{"formula": "Sc6ZnAl5", "sg": "Cmmm", "case": "neutral Sc vacancy (14-fold site), 36-atom cell, from the pure elements", "xc": "PET-MAD-S 1.6 (machine-learned potential)", "E_form [eV]": 1.90}
{"formula": "triclinic MnZnSiO5", "sg": "P-1, No. 2", "case": "neutral silicon vacancy, 32-atom cell, from the pure elements", "xc": "HSE06", "remark": "not the ground state; doubtful: it includes the strain energy of another functional's geometry", "E_form [eV]": 14.64}
{"formula": "monoclinic CuTi5Sb2", "sg": "C2/c, No. 15", "case": "neutral titanium vacancy (15-fold site), 32-atom cell, from the pure elements", "xc": "PBEsol", "E_form [eV]": 2.20}
{"formula": "Al2PAs", "sg": "C2", "case": "neutral Al vacancy (next to 2 As and 2 P), 36-atom cell, from the pure elements", "xc": "PET-OMat-S (machine-learned potential)", "remark": "doubtful: the cell, or its vacuum, may be too small for this result", "E_form [eV]": 3.62}
{"formula": "orthorhombic Ga2In5P5As2", "sg": "Imm2, No. 44", "case": "neutral indium vacancy (site 3 of 5), 28-atom cell, from the pure elements", "xc": "r2SCAN", "E_form [eV]": 3.71}
{"formula": "Hf3Ta2S3Se7", "sg": "P3m1", "case": "neutral Se vacancy (site 7 of 7), 45-atom cell, from the pure elements", "xc": "MACE-MPA-0 (machine-learned potential)", "remark": "doubtful: it includes the strain energy of another functional's geometry", "E_form [eV]": 2.69}
{"formula": "orthorhombic ordered In0.5Ga0.5P0.5Sb0.5", "sg": "I2_12_12_1, No. 24", "case": "neutral indium-on-phosphorus antisite defect, 32-atom cell, from the pure elements", "xc": "OFR2", "remark": "doubtful: it includes the strain energy of another functional's geometry", "E_form [eV]": 1.71}
{"formula": "ordered GaTe0.5S0.5", "case": "neutral sulfur-on-tellurium antisite defect in a sheet, 32-atom cell, from the pure elements", "xc": "PBEsol", "E_form [eV]": -0.76}
{"formula": "orthorhombic ZnIr3La2Ge4", "sg": "C222, No. 21", "case": "neutral germanium vacancy (site 1 of 3), 30-atom cell, from the pure elements", "xc": "r2SCAN", "E_form [eV]": 2.12}
{"formula": "tetragonal CrK3O8", "sg": "I-42m, No. 121", "case": "neutral native oxygen interstitial, 24-atom cell, from the pure elements", "xc": "OFR2", "remark": "doubtful: it includes the strain energy of another functional's geometry", "E_form [eV]": 1.01}
{"formula": "rhombohedral Y3Ca5S8", "sg": "R-3m, No. 166", "case": "neutral nitrogen in an interstitial position, 32-atom cell, from the pure elements", "xc": "HSE06", "remark": "doubtful: it includes the strain energy of another functional's geometry", "E_form [eV]": 0.60}
{"formula": "Ti3Fe2Al", "sg": "P4/mmm", "case": "neutral Ti-on-Al antisite, 24-atom cell, from the pure elements", "xc": "mBEEF", "remark": "doubtful: it includes the strain energy of another functional's geometry", "E_form [eV]": 0.52}
{"formula": "ScTi2Ru3", "sg": "P4/mmm", "case": "neutral Sc vacancy, 54-atom cell, from the pure elements", "xc": "optB88-vdW", "remark": "doubtful: it includes the strain energy of another functional's geometry", "E_form [eV]": 3.95}
{"formula": "cubic PdFe4Nb", "sg": "F-43m, No. 216", "case": "neutral niobium-on-palladium antisite defect, 24-atom cell, from the pure elements", "xc": "PBEsol", "E_form [eV]": -0.35}
{"formula": "hexagonal SnCoHf", "sg": "P-62c, No. 190", "case": "neutral tin-on-cobalt antisite defect (10-fold site), 36-atom cell, from the pure elements", "xc": "SevenNet-0 (machine-learned potential)", "E_form [eV]": 1.40}
{"formula": "FePtPd2", "sg": "P4/mmm", "case": "neutral Pd-on-Fe antisite, 32-atom cell, from the pure elements", "xc": "r2SCAN", "E_form [eV]": 0.54}
{"formula": "orthorhombic AgIrMoW", "sg": "Pmm2, No. 25", "case": "neutral tungsten-on-silver antisite defect (next to 4 Ag, 6 Mo and 2 W), 32-atom cell, from the pure elements", "xc": "PBEsol", "E_form [eV]": -0.47}
{"formula": "trigonal Nb2TaN3", "sg": "P-3m1, No. 164", "case": "neutral tantalum vacancy, 48-atom cell, from the pure elements", "xc": "r2SCAN", "E_form [eV]": 1.66}
{"formula": "monoclinic lithium indium diphosphate", "sg": "P2_1, No. 4", "case": "neutral oxygen vacancy (site 2 of 7), 44-atom cell, from the pure elements", "xc": "optB88-vdW", "remark": "doubtful: it includes the strain energy of another functional's geometry", "E_form [eV]": 4.25}
{"formula": "monoclinic InSc5YN7", "sg": "Cm, No. 8", "case": "neutral nitrogen vacancy (site 6 of 7), 28-atom cell, from the pure elements", "xc": "PBEsol", "E_form [eV]": 2.04}
{"formula": "MnZn2O3", "sg": "Cc", "case": "neutral H interstitial, 36-atom cell, from the pure elements", "xc": "r²SCAN+rVV10", "E_form [eV]": 1.39}
{"formula": "monoclinic TaZrHf2S8", "sg": "P2/m, No. 10", "case": "neutral sulfur vacancy (site 4 of 4), 24-atom cell, from the pure elements", "xc": "r2SCAN", "remark": "doubtful: it includes the strain energy of another functional's geometry", "E_form [eV]": 3.20}
{"formula": "monoclinic Ti3SiO8", "sg": "P2/m, No. 10", "case": "neutral titanium-on-silicon antisite defect, 48-atom cell, from the pure elements", "xc": "r²SCAN+D3(BJ)", "E_form [eV]": -1.51}
{"formula": "cubic SnRhZr6", "sg": "Pm-3, No. 200", "case": "neutral zirconium-on-tin antisite defect, 32-atom cell, from the pure elements", "xc": "r2SCAN", "E_form [eV]": 2.08}
{"formula": "tetragonal Ga4CuRh3Sr2", "sg": "P-4m2, No. 115", "case": "neutral gallium-on-rhodium antisite defect (5-fold site), 30-atom cell, from the pure elements", "xc": "r2SCAN", "E_form [eV]": 0.76}
{"formula": "orthorhombic SnIn2Ag5", "sg": "Pmmm, No. 47", "case": "neutral silver vacancy (site 2 of 4), 32-atom cell, from the pure elements", "xc": "HSE06", "remark": "doubtful: it includes the strain energy of another functional's geometry", "E_form [eV]": 0.17}
{"formula": "monoclinic tantalum diarsenide", "sg": "C2/m, No. 12", "case": "neutral arsenic vacancy (6-fold site), 36-atom cell, Ta-rich", "xc": "HSE06", "remark": "doubtful: it includes the strain energy of another functional's geometry", "E_form [eV]": 2.27}
{"formula": "rhombohedral Nb5C4N", "sg": "R-3m, No. 166", "case": "neutral nitrogen-on-carbon antisite defect (site 2 of 2), 40-atom cell, from the pure elements", "xc": "GAM", "remark": "doubtful: it includes the strain energy of another functional's geometry", "E_form [eV]": -0.83}
{"formula": "orthorhombic ZnCa", "sg": "Cmcm, No. 63", "case": "neutral native calcium interstitial, 24-atom cell, Ca-rich", "xc": "r2SCAN", "E_form [eV]": 1.84}
{"formula": "orthorhombic ordered Mg0.5Zn0.5O", "sg": "Pmc2_1, No. 26", "case": "neutral hydrogen in an interstitial position, 32-atom cell, from the pure elements", "xc": "MACE-MPA-0 (machine-learned potential)", "E_form [eV]": 1.02}
{"formula": "ordered Hf0.5Zr0.5STe", "case": "neutral tellurium vacancy in a sheet, 36-atom cell, from the pure elements", "xc": "HSE06", "remark": "doubtful: it includes the strain energy of another functional's geometry", "E_form [eV]": 2.19}
{"formula": "hexagonal AlNiPdHf", "sg": "P-6m2, No. 187", "case": "neutral aluminum-on-palladium antisite defect, 32-atom cell, from the pure elements", "xc": "r2SCAN", "E_form [eV]": 0.72}